First-principles data

Compound  Method  Result
AlGaN (Al fraction 0.6875)/InAlN (In fraction 0.0625) heterostructure on a (0001) AlN substrate  HSE06+SOC  conduction band offset E_c(In0.0625Al0.9375N) − E_c(Al0.6875Ga0.3125N) 0.091 eV; computed bandgap of Al0.6875Ga0.3125N 4.797 eV; computed bandgap of In0.0625Al0.9375N 4.974 eV
In0.125Al0.625Ga0.25N/InAlN (In fraction 0.1875) heterostructure on a (0001) GaN substrate  HSE06+SOC  conduction band offset E_c(In0.1875Al0.8125N) − E_c(In0.125Al0.625Ga0.25N) -0.053 eV; computed bandgap of In0.125Al0.625Ga0.25N 3.817 eV